The (001) facet of GeSnO4 (P21/c, #14) (d_slab = 5.1 Å) was studied in r2SCAN+D3(BJ)-ATM, where its valence band maximum below the vacuum level equals 7.75 eV.

Within PBE0@PBE, the (11-20) facet of MgCdSSe (P3m1, #156) (d_slab = 10.4 Å) is found to have a valence band maximum below the vacuum level of 6.88 eV.

Within HSE06@PBE, a 2D form of zirconium diselenide is found to have a valence band maximum below the vacuum level of 6.07 eV.

A 2D form of In2SeS (R3m, #160) (1-layer slab) was studied in PBE+D3(BJ) (remark: doubtful), where its valence band maximum below the vacuum level equals 6.31 eV.

Within PBE+D3, a 2D form of rhombohedral bismuth(III) selenide (3L) is found to have a valence band maximum below the vacuum level of 5.56 eV.

Within HSE06, a sheet of AuBr (P42/ncm) (2 layers) is found to have a valence band maximum below the vacuum level of 6.03 eV.

Within GGA-PBE, the (100) facet of tetragonal lanthanum vanadate (I41/amd, #141) (d_slab = 11.3 Å) is found to have a valence band maximum below the vacuum level of 6.96 eV.

The (010) facet of Sc3AlN4 (C2/m, #12) (d_slab = 4.7 Å) was studied in GGA-PBE, where its valence band maximum below the vacuum level equals 3.62 eV.